## wurtzite AlP(11-20) surface [No. 186], 15.5 Å thick
rSCAN results
remark: doubtful: it includes the strain energy of another functional's geometry
specific surface energy: 0.94 J/m^2

## FePd(11-20) surface [No. 166], 8.0 Å thick
SevenNet-l3i5 (machine-learned potential) results
specific surface energy: 1.48 J/m^2

## ordered Ba0.5Sr0.5TiO3 [No. 160], Fe-on-Ti substitution (site 2 of 2), substituted fraction x = 1/8
GGA-PBEsol results
remark: doubtful
theoretical widest band gap in the vicinity of the Fermi level: 0.596 eV
measured: Ba0.5Sr0.5TiO3 (alloy, Pm-3m): optical gap 3.2 eV (film, spin-coated at 8000 rpm on Si(100), annealed 850 C, reflectance Tauc plot)

## ilmenite-type ZnSnO3(0001) surface [No. 148], 9.4 Å thick
PBEsol+D3(BJ) results
IP: 6.85 eV

## Ca2MoWO8 [I-4]
r²SCAN results
remark: doubtful: it includes the strain energy of another functional's geometry
mixing energy relative to CaWO4 and CaMoO4 in the I41/a structure: 0.146 meV per atom

## HfSSe [No. 156], 2D sheet, 2L
PBE+D3(BJ) results
IP: 5.68 eV

## CGeSi6(11-20) surface [No. 156], 7.4 Å thick
GGA-PBEsol results
remark: doubtful: it includes the strain energy of another functional's geometry
specific surface energy: 0.86 J/m^2

## MoReS3Se [No. 31], 2D sheet, 1L
PBE+D3(BJ) results
remark: doubtful
WF: 4.18 eV